Calculated properties

Calculations on orthorhombic PtZrGe [Pnma, #62] with r2SCAN + SOC (remark: The undoped crystal's own electrons and holes change the coefficient by 10 μV/K or more up to 10²⁰ per cm³ at 300 K, up to 10²¹ at 600 K and up to 10²¹ at 900 K, and the second set's often at heavier doping and lower temperature too. Those values, of which some even have their sign reversed, hang on the overlap, and on giving electrons and holes the same relaxation time. HSE06 gives these bands no gap) yield a 300 K thermoelectric power (TEP) without doping of -27 μV/K, a 600 K thermoelectric power (TEP) without doping of -21 μV/K and a 900 K thermoelectric power (TEP) without doping of -22 μV/K.